Q: What does DFT-PBEsol give for w-ZnS:Cd with Cd at 4.17% of cation sites (σ = 0, single SQS configuration, Zn$_{46}$Cd$_2$S$_{48}$) (remark: not checked against measurements)?
A: The electromechanical coupling factor kt² is 0.3 %.

Task: estimate the DFT-PBEsol result for wz-GaN:Mg,Sn with 12.5% Mg and 12.5% Sn as percentages of all cation sites (σ = 0, single SQS configuration, Ga$_{36}$Mg$_6$Sn$_6$N$_{48}$) (remark: not checked against measurements).
Answer: electromechanical coupling factor kt² 2.9 %